formula & symmetry & system & functional & result \\
\hline
PtCoGeSi & No. 26 & - & PET-OMat-S (machine-learned potential) & ΔEf -0.5 eV atom⁻¹ \\
CuCo (112̄0) & No. 187 & film 7.4 angstroms in thickness & GGA-PBE & E_vac − EF 3.9 eV \\